At the r²SCAN+rVV10 level, the (010) 180° domain wall in orthorhombic Pca21 ZrO2 (tetragonal displacement pattern conserved, zero shift between polar layers, (εa, εb) = (0%, -1.5%) perpendicular to P) shows an average zirconium bond length within a domain of 2.154 angstrom, a lav(Zr), domain wall of 2.234 angstrom and an average Zr bond length at the saddle point of domain-wall motion of 2.174 angstrom.